Computed values

optB88-vdW//rev-vdW-DF2 run on the reaction RuCp2(g) + 5 N2H4(g) → Ru(s) + 10 HCN(g) + 10 H2(g) (remark: this method missed its lab check, putting depositions too far uphill) finished: reaction energy from total electronic energies = 9.58 eV, ΔrG at 200 °C, pi = 1 bar for every gas = -2.86 eV, ΔrG at 300 °C, pi = 1 bar for every gas = -4.86 eV, ΔrG at 400 °C, pi = 1 bar for every gas = -6.90 eV
optB88-vdW//rev-vdW-DF2 run on deposition of one formula unit of solid Ir₂Al₉ from the gaseous precursors 2 IrF₆ + 15 AlH(CH₃)₂ with 6 Al(CH₃)F₂ + 9 CH₃ + 15 CH₄ as gaseous by-products (remark: this method missed its lab check, putting depositions too far uphill) finished: reaction energy from total electronic energies = -33.82 eV, ΔrG at 200 °C, pi = 1 bar for every gas = -38.53 eV, ΔrG at 300 °C, pi = 1 bar for every gas = -39.69 eV, ΔrG at 400 °C, pi = 1 bar for every gas = -40.77 eV
rev-vdW-DF2 run on reaction Co(CO)4(g) → Co(s) + 2 C(s) + 2 CO2(g) (remark: this method missed its lab check, putting depositions too far uphill) finished: reaction energy from total electronic energies = -2.71 eV, ΔrG at 200 °C, pi = 1 bar for every gas = -2.78 eV, ΔrG at 300 °C, pi = 1 bar for every gas = -2.80 eV, ΔrG at 400 °C, pi = 1 bar for every gas = -2.82 eV
RPBE//rev-vdW-DF2 run on reaction Ni(Me-amd)2(g) + 2 Al(C2H5)3(g) → Ni(s) + 2 Al(Me-amd)(C2H5)2(g) + C2H4(g) + C2H6(g), Me-amd: N,N'-dimethylacetamidinate (remark: this method missed its lab check, putting depositions too far uphill) finished: reaction energy from total electronic energies = -3.64 eV, ΔrG at 200 °C, pi = 1 bar for every gas = -4.18 eV, ΔrG at 300 °C, pi = 1 bar for every gas = -4.30 eV, ΔrG at 400 °C, pi = 1 bar for every gas = -4.41 eV